Simulation summary

c-indium sesquioxide, magnesium-fluorine pair (Mg<sub>In</sub>–F<sub>O</sub>), charge +1, spin 1/2, on the In site with 6 O at a mean 2.18 Å, about C1 symmetry, nucleus: In with 6 O at 2.12 to 2.29 Å, 2.29 Å from the atom with the most spin
functional: r2SCAN on HSE06 geometries
quadrupole coupling eQVzz/h of ¹¹⁵In: 159 MHz
net spin on the atom (in its Voronoi cell): -0.005 electrons